Calculations on the (100) face of SrLi2AsH [Cmcm] (4.2 Å film) with r2SCAN yield a VBM depth below vacuum of 3.62 eV. With r2SCAN+D3(BJ), we obtain for an atomically thin sheet of TaO2I [Cmcm] (2 layers) a VBM depth below vacuum of 5.78 eV. Calculations on the (010) surface of Ga2Al3As4Sb [Imm2] (8.2 Å film) with r2SCAN-L yield a VBM depth below vacuum of 4.99 eV. With PBEsol, we obtain for a (101) film of BaCaAsF (about 8 Å thick (on the ordered crystal's own axes), with Zn for the outermost Ca) a VBM depth below vacuum of 4.13 eV. Calculations on the (010) face of HgIn4Se3 [Pmn2_1] (8.0 Å film) with HSE06 yield a VBM depth below vacuum of 4.27 eV. Calculations on the (11-20) face of Nb2Li2Se3S [P3m1] (6.9 Å film) with HSE06 yield a VBM depth below vacuum of 4.24 eV. With PBEsol, we obtain for the (110) face of ZrPbF6 [Cmme] (15.6 Å film) a VBM depth below vacuum of 8.42 eV. With HISS, we obtain for a (101) film of RbIF (about 8 Å thick (on the ordered crystal's own axes), with Cs for the outermost Rb) a VBM depth below vacuum of 4.98 eV. Calculations on a (110)-cut slab of MgCaSrP2 (about 8 Å thick (on the ordered crystal's own axes), with Ba for the outermost Ca) with HSE06 yield a VBM depth below vacuum of 2.62 eV. Calculations on the (010) face of YHOSe [P2_1/m] (17.8 Å film) with r2SCAN+D3(BJ) yield a VBM depth below vacuum of 4.97 eV. Calculations on the (11-20) face of Ge3SeTe2 [P3m1] (4.1 Å film) with LAK yield a VBM depth below vacuum of 4.93 eV. With optB86b-vdW, we obtain for an atomically thin sheet of Bi2SSe2 [R3m] (3 layers) (remark: doubtful) a VBM depth below vacuum of 6.42 eV. With r2SCAN, we obtain for a sheet of orthorhombic PdS2 [Pbca] (1 layer) a VBM depth below vacuum of 5.72 eV. Calculations on the (11-20) surface of InAl4P4As [R3m] (7.9 Å film) with HISS yield a VBM depth below vacuum of 6.35 eV. Calculations on the (100) face of CuAgCs2Br6 [I4/mmm] (11.1 Å film) with r2SCAN yield a VBM depth below vacuum of 6.35 eV. Calculations on the (001) face of ordered Sc0.8Ga0.2N [Immm] (7.8 Å film) with optPBE-vdW yield a VBM depth below vacuum of 3.45 eV. Calculations on the (110) face of AuRbC2 [P4/mmm] (12.6 Å film) with SCAN yield a VBM depth below vacuum of 4.95 eV. With HSE06, we obtain for a neutral Cr vacancy in a sheet of Cu2CrS4 (28-atom cell) (remark: doubtful) a VBM depth below vacuum of 6.05 eV. With LDA, we obtain for the (110) face of PbTlBr3 [Cmcm] (12.4 Å film) a VBM depth below vacuum of 6.49 eV. With vdW-DF2, we obtain for the (101) surface of Sr3Ga2O6 [I4/mmm] (3.8 Å film) a VBM depth below vacuum of 5.25 eV. With r2SCAN, we obtain for the (100) surface of SrCa4S5 [C2/m] (5.8 Å film) a VBM depth below vacuum of 4.21 eV. With r2SCAN, we obtain for the (11-20) face of B2NP [R3m] (5.8 Å film) a VBM depth below vacuum of 5.30 eV. Calculations on the (100) face of Zn4CdMgO6 [C2/m] (6.5 Å film) with PBEsol yield a VBM depth below vacuum of 5.47 eV. Calculations on the (11-20) face of PbTe [P6_3/mmc] (13.5 Å film) with optB88-vdW yield a VBM depth below vacuum of 4.70 eV. When PbTe (Fm-3m) is measured, the ionisation energy is 5 eV (sum of gap and electron affinity). Calculations on the (100) surface of K2HgGeSe4 [I-42m] (11.9 Å film) with PBEsol yield a VBM depth below vacuum of 5.50 eV. Calculations on neutral V_Sn in a sheet of PtSn2S6 (27-atom cell) with r2SCAN yield a VBM depth below vacuum of 5.77 eV. With r2SCAN, we obtain for the (100) face of Sc2YN3 [Pmmn] (9.7 Å film) a VBM depth below vacuum of 3.07 eV. With HSE12s, we obtain for the (110) surface of K3CrH6 [Fm-3m] (5.9 Å film) a VBM depth below vacuum of 5.07 eV. Calculations on the (100) face of CrNa2O4 [I-42m] (11.0 Å film) with WC yield a VBM depth below vacuum of 6.36 eV. With r2SCAN, we obtain for a (100) film of Rb2MgHF3 (about 10 Å thick ({100} on the underlying tetragonal axes), with Cs for the outermost Rb) a VBM depth below vacuum of 4.28 eV. Calculations on an atomically thin sheet of ordered InSe0.75S0.25 with LDA (remark: doubtful) yield a VBM depth below vacuum of 6.18 eV. With r2SCAN+rVV10, we obtain for the (100) face of Ta2CuO6 [P-1] (7.3 Å film) (remark: not the ground state) a VBM depth below vacuum of 6.36 eV.